Simulation summary

cubic boron arsenide [F-43m], interstitial K | HSE06 (remark: this charge state isn't settled) | shortest K–As separation, defect charge -1 2.44 Å
In3AlAs4 [P-43m], K substitutional on Al, an ordered alloy | r²SCAN+rVV10 | shortest K–As separation, defect charge -2 3.00 Å | magnitude of the K displacement from its lattice site for defect charge -2 1.09 Å